First-principles data

compound  symmetry  case  theory  remark  result  experiment
calcium titanate  Imma  hole transport  HSE06+SOC  -  thermopower at 600 K for a doping level of 1e+18 cm⁻³ 734 μV/K; thermopower at 600 K for a doping level of 1e+19 cm⁻³ 536 μV/K; thermopower at 600 K for a doping level of 1e+20 cm⁻³ 339 μV/K; thermopower at 600 K for a doping level of 1e+21 cm⁻³ 163 μV/K  -
nickel oxide  Fm-3m  -  r2SCAN+U  -  highest phonon frequency ω_max 577 cm^-1; frequency of the highest longitudinal optical (LO) mode at the Γ point 577 cm^-1; arithmetic mean of the phonon frequencies 325 cm^-1; Debye temperature from the mean phonon frequency 624 K; widest gap in the phonon density of states 10 cm^-1; zero-point energy 60.5 meV atom⁻¹  zone-centre LO phonon 577 cm⁻¹ (298 K, neutron scattering), Debye temperature 595 K (NaCl structure, calorimetric)
MgZn2Te3  Cc  -  r2SCAN+rVV10  -  magnesium phonon band centre 235 cm^-1; zinc phonon band centre 136 cm^-1; tellurium phonon band centre 109 cm^-1  -
BiS2  C2/m  electrons  HSE06+SOC  -  largest ratio of power factor to scattering time at 300 K 12 ×10¹⁰ W/(m K² s); largest ratio of power factor to scattering time at 600 K 25 ×10¹⁰ W/(m K² s); largest ratio of power factor to scattering time at 900 K 36 ×10¹⁰ W/(m K² s)  -
BiSc3S6  P21/m  -  HSE06+SOC  -  900 K intrinsic carrier concentration 9.8e+14 cm^-3  -
Er4Rh7Sb6  Im-3m  -  DFT (r2SCAN)  -  bulk resistivity at room temperature 82 micro-ohm cm  -
Zr2Ni2AlSb  I-42d  -  HSE06+SOC  -  600 K intrinsic carrier concentration 2.2e+17 cm^-3; 900 K intrinsic carrier concentration 4.8e+18 cm^-3  -
MgCd2O3  Cmc21  -  DFT (r2SCAN)  signs depend on the cell's orientation  piezoelectric tensor component e15 -0.43 C m⁻²; piezoelectric tensor component e24 -0.43 C m⁻²; piezoelectric tensor component e31 -0.64 C m⁻²; piezoelectric tensor component e32 -0.64 C m⁻²; piezoelectric tensor component e33 1.69 C m⁻²  -